Computed values

crystal	symmetry	system	method	result	expt.
V<sub>6</sub>ScGe<sub>4</sub>Si<sub>2</sub>	No. 191	-	DFT-r2SCAN	theoretical density 6.05 g/cm^3; cohesive energy per atom 4.85 eV atom⁻¹; electronic DOS g(E<sub>F</sub>) 0.26 per eV per atom	-
Be2MnO3	Cmc21	-	DFT-r2SCAN	theoretical density 3.95 g/cm^3; energy above the convex hull of competing phases 50 meV atom⁻¹; cohesive energy per atom 5.79 eV atom⁻¹	-
CrBa<sub>2</sub>CsTe<sub>5</sub>	No. 38	-	r2SCAN+rVV10	theoretical density 5.72 g/cm^3; cohesive energy per atom 3.66 eV atom⁻¹; electronic DOS g(E<sub>F</sub>) 0.175 per eV per atom	-
Fe<sub>3</sub>MgB<sub>8</sub>O<sub>16</sub>	No. 3	-	r2SCAN+U	theoretical density 3.94 g/cm^3; energy above the convex hull of competing phases 30 meV atom⁻¹	-
ThCo2P2	P4/nmm	-	DFT-r2SCAN	theoretical density 9.32 g/cm^3; energy above the convex hull of competing phases -62 meV atom⁻¹; cohesive energy per atom 5.47 eV atom⁻¹; electronic DOS g(E<sub>F</sub>) 0.29 per eV per atom	-
BaCeO<sub>3</sub> (barium cerate)	No. 167	no spin	DFT-r2SCAN	theoretical density 5.82 g/cm^3; cohesive energy per atom 6.26 eV atom⁻¹	BaCeO3 (perovskite type, Pnma): density = 6.355 g/cm³ (X-ray cell volume)
HfZnF<sub>6</sub>	No. 149	-	DFT-r2SCAN	theoretical density 5.58 g/cm^3; energy above the convex hull of competing phases 21 meV atom⁻¹; cohesive energy per atom 5.14 eV atom⁻¹	-
AuTlTe<sub>2</sub>	No. 63	no spin	r2SCAN+rVV10	theoretical density 8.75 g/cm^3; cohesive energy per atom 2.87 eV atom⁻¹; electronic DOS g(E<sub>F</sub>) 0.26 per eV per atom	-
Cs<sub>2</sub>MgTe<sub>2</sub>O<sub>6</sub>	No. 5	-	r2SCAN+rVV10	theoretical density 4.03 g/cm^3; energy above the convex hull of competing phases 76 meV atom⁻¹; cohesive energy per atom 4.04 eV atom⁻¹	-
La2Rh2Pb	P4/mbm	-	DFT-r2SCAN	theoretical density 9.67 g/cm^3; cohesive energy per atom 5.09 eV atom⁻¹; electronic DOS g(E<sub>F</sub>) 0.56 per eV per atom	-
Pd<sub>4</sub>HgTe<sub>3</sub>	No. 44	-	DFT-r2SCAN	theoretical density 9.87 g/cm^3; energy above the convex hull of competing phases 26 meV atom⁻¹; cohesive energy per atom 3.29 eV atom⁻¹; electronic DOS g(E<sub>F</sub>) 0.54 per eV per atom	-
W<sub>2</sub>TiSiB<sub>4</sub>	No. 47	-	DFT-PBE	theoretical density 10.15 g/cm^3; energy above the convex hull of competing phases 111 meV atom⁻¹; cohesive energy per atom 6.96 eV atom⁻¹; electronic DOS g(E<sub>F</sub>) 0.21 per eV per atom	-